Calculated properties

At the PBEsol+D3(BJ) level, the (100) face of BaGaAl (P4/nmm, No. 129) (4.4 Å film) (remark: doubtful: it includes the strain energy of another functional's geometry) shows a γ_surf of 0.99 J/m2. According to HSE06, the (11-20) face of Zr2TiNbN4 (P-6m2, No. 187) (4.6 Å film) (remark: doubtful: it includes the strain energy of another functional's geometry) has a γ_surf of 2.52 J/m2. At the PET-MAD-S 1.6 (machine-learned potential) level, the (10-10) face of Pt3Ag2 (P-3m1, No. 164) (9.5 Å film) shows a γ_surf of 1.69 J/m2. According to LDA, the (11-20) face of Y2RhZn6 (P-3m1, No. 164) (8.4 Å film) (remark: doubtful: it includes the strain energy of another functional's geometry) has a γ_surf of 1.80 J/m2. According to r2SCAN, the (0001) face of Ag3InGa3 (P63/mmc, No. 194) (4.7 Å film) has a γ_surf of 0.55 J/m2. At the HISS level, the (100) face of NbNiAs (Pnma, No. 62) (12.5 Å film) (remark: doubtful: it includes the strain energy of another functional's geometry) shows a γ_surf of 2.65 J/m2. At the HSE12+SOC level, the (110) face of Al2AsBi (I-42d, No. 122) (10.6 Å film) (remark: doubtful: it includes the strain energy of another functional's geometry) shows a γ_surf of 0.60 J/m2. At the PET-MAD-S 1.6 (machine-learned potential) level, the (110) face of ZrTiPdIn (P4mm, No. 99) (6.4 Å film) shows a γ_surf of 1.46 J/m2. At the PET-MAD-S 1.6 (machine-learned potential) level, the (10-10) face of MgYSc2Zn4 (R-3m, No. 166) (5.4 Å film) shows a γ_surf of 1.24 J/m2. According to HSE06, the (100) face of NaMg2AlSe4 (I-42m, No. 121) (12.6 Å film) has a γ_surf of 0.61 J/m2. According to HSE06, the (11-20) surface of Ag3Cu (P-6m2) (8.4 Å film) (remark: doubtful: it includes the strain energy of another functional's geometry) has a γ_surf of 0.92 J/m2. At the PBEsol level, the (10-10) face of V3Mo2Cr4 (P-3m1, No. 164) (7.2 Å film) shows a γ_surf of 3.56 J/m2.